Calculated properties

We ran r²SCAN+D3(BJ) on the (100) surface of HfSi2C3 (space group Imm2) (8.0 Å film) and found that its EA is 3.44 eV.
We ran r²SCAN+SOC on monoclinic Ag8SbP2 (space group C2/m, No. 12) (remark: doubtful: it includes the strain energy of another functional's geometry) and found that its E_form is 0.12 eV/atom.
We ran HISS+SOC on KHBr2 (space group I4/mcm) and found that its calculated E_gap is 5.84 eV.
We ran DD-r²SCANH on Cd substituting for Zn in monoclinic Ag2Zn2TeO6 (space group C2/m, No. 12) (1 in every 8 substituted) and found that its calculated largest eigenvalue gap in the neighborhood of the Fermi level is 2.987 eV and its calculated energy separation between the highest filled and lowest empty states is 2.987 eV.
We ran DFT-r2SCAN on a neutral Zn vacancy (next to 2 Ni and 8 Zn) in HfNiZn11 (space group P-1) (26-atom cell) and found that its density of states N(E) averaged over approximately EF ± 0.4 eV is 0.339 states/eV per atom.
We ran DFT (LDA) on Bi substituting for Te in NaInSeTe (space group Cc) (1 in 8) and found that its net spin magnetic moment per cell is 1 μB and its maximum spin magnetic moment on a single atom is 0.667 μB.
When the (110) monoclinic Sc3Te2Se2 surface (space group C2/m, No. 12) (slab thickness = 11.1 Å) is calculated with DFT-HSE06, the calculated E_gap is 0.00 eV.
We ran DFT-HSE06 on a neutral Se-on-Ag antisite in monoclinic AgZnGaSe3 (space group Cm, No. 8) (36-atom supercell, elemental reference states) (remark: doubtful: it includes the strain energy of another functional's geometry) and found that its E_form is 2.30 eV.
When Sc substituting for Zr in ZrIr2Pd (space group P4/mmm) (1 in 8) is calculated with DFT-HSE06, the density of states N(E) averaged over approximately EF ± 0.4 eV is 0.502 states/eV per atom.
When monoclinic Y6AuSe5 (space group C2/m, No. 12) is calculated with PET-MAD-S 1.6 (machine-learned potential), the lowest zone-center optical phonon frequency (negative if imaginary) is 63.86 1/cm.
We ran MACE-MPA-0 (machine-learned potential) on tetragonal KFeAs (space group P4/nmm, No. 129) and found that its E_form is -0.24 eV/atom.
When Mn substituting for Cr (site 1 of 2) in monoclinic CaCrF5 (space group C2/m, No. 12) (1 in every 4 substituted) is calculated with WC, the net spin magnetic moment per cell is 1 μB and the maximum spin magnetic moment on a single atom is 3.592 μB.
We ran r²SCAN+rVV10 on the (11-20) hexagonal CaLaNi4Ge2 surface (space group P-6m2, No. 187) (slab thickness = 6.1 Å) (remark: doubtful) and found that its density of states N(E) averaged over approximately EF ± 0.2 eV is 0.613 states/eV per atom.
When Hg3S2Se (space group Cmc21) is calculated with HISS+SOC, the calculated Eg^dir is 0.583 eV.
When a thin film exposing the (001) face of HfNb2Ge (roughly 8 angstroms thick, using the ordered phase's crystallographic axes) is calculated with DFT-r2SCAN, the E_vac − EF is 4.23 eV.
We ran DFT-r2SCAN on Ca substituting for K in β-KP2SbSe6 (space group P21, No. 4) (1 in every 4 substituted) and found that its substitution energy E_sub is -0.37 eV.
We ran vdW-DF2 on tetragonal Cr4Al5 (space group I4/mmm, No. 139) and found that its density of states N(E) averaged over approximately EF ± 0.4 eV is 1.083 states/eV per atom, its degree of spin polarisation around EF is 0.55 % and its maximum spin magnetic moment on a single atom is 0.659 μB.
When the (11-20) rhombohedral CuGeAsS surface (space group R3m, No. 160) (slab thickness = 9.6 Å) is calculated with DFT-r2SCAN, the average distance from each atom to its closest neighbor is 2.270 angstrom, the film thickness (nucleus to nucleus) is 8.141 angstrom and the shortest interatomic contact is 2.168 angstrom.
When the (11-20) rhombohedral Ti4N3 surface (space group R-3m, No. 166) (slab thickness = 7.4 Å) is calculated with DFT-PBEsol, the density of states N(E) averaged over approximately EF ± 0.2 eV is 0.557 states/eV per atom.
When Zn substituting for B in LiBaBO3 (space group P21/c) (1 in 8) is calculated with DFT-HSE06, the calculated largest eigenvalue gap in the neighborhood of the Fermi level is 4.489 eV, the calculated energy separation between the highest filled and lowest empty states is 1.385 eV, the net spin magnetic moment per cell is 1 μB and the maximum spin magnetic moment on a single atom is 0.413 μB.
When the (010) triclinic V2Ti2O7 surface (space group P-1, No. 2) (slab thickness = 15.0 Å) is calculated with SCAN+rVV10 (remark: doubtful: it includes the strain energy of another functional's geometry), the γ_surf is 1.25 J/m^2.
When a neutral Ga vacancy defect (site 4 of 6) in monoclinic Ga8N7P (space group Cm, No. 8) (32-atom supercell, elemental reference states) is calculated with DFT-PBEsol, the E_form is 2.89 eV.
When the (10-10) trigonal LaScNi2Sn2 surface (space group P-3m1, No. 164) (slab thickness = 3.8 Å) is calculated with DFT-r2SCAN, the E_vac − EF is 4.35 eV.
We ran AM05 on tetragonal HgZn2SSe2 (space group I-4m2, No. 119) (remark: without LO-TO splitting) and found that its ω_max(Γ) is 290 1/cm.
When the (101) tetragonal Co3Si surface (space group I4/mcm, No. 140) (slab thickness = 6.0 Å) is calculated with HSEsol (remark: doubtful: it includes the strain energy of another functional's geometry), the γ_surf is 1.63 J/m^2.
When As substituting for Sn (site 3 of 4) in NiAuSn6 (space group C2/m) (1 in 24) is calculated with DFT-HSE06, the density of states N(E) averaged over approximately EF ± 0.4 eV is 0.392 states/eV per atom.
When a thin film exposing the (110) face of Zr2NbAg (~7 Å thick, outermost Ag replaced by Au) is calculated with DFT-r2SCAN, the density of states N(E) averaged over approximately EF ± 0.2 eV is 1.345 states/eV per atom.
When a neutral O vacancy defect in rhombohedral Ca3CoMnO6 (space group R-3c, No. 167) (44-atom supercell, elemental reference states) is calculated with BEEF-vdW (remark: doubtful: it includes the strain energy of another functional's geometry), the E_form is 2.93 eV.
We ran DFT-r2SCAN on Sb substituting for S (next to 1 Cr, 2 Ga and 1 Mg) in MgCrGaS4 (space group Imma) (1 in 16) and found that its unit cell dimension a is 7.214 angstrom, its unit cell dimension b is 7.256 angstrom, its lattice parameter c is 10.52 angstrom, its mean dopant–neighbour distance over the 4 closest atoms is 2.689 angstrom and its change in average atomic volume is 2.579 %.
We ran DFT-HSE06 on S substituting for O (site 2 of 3) in SrHfV2O8 (space group C2/m) (1 in 32) and found that its calculated largest eigenvalue gap in the neighborhood of the Fermi level is 3.882 eV and its calculated energy separation between the highest filled and lowest empty states is 3.882 eV.
When Ni is calculated with DFT-HSE06, the density of states N(E) averaged over approximately EF ± 0.4 eV is 0.678 states/eV per atom, the degree of spin polarisation around EF is -77.88 % and the maximum spin magnetic moment on a single atom is 0.967 μB. In the lab, it shows an ordered moment of 0.6 μB (fcc, for Ni, 0 K, neutron diffraction).
When monoclinic NiC4N2H8O4 (space group C2/m, No. 12) is calculated with PBEsol+DMFT, the long-time d-shell moment in the paramagnet (maximum over sites) is 1.855 μB and the largest instantaneous d-shell moment m_inst is 1.895 μB.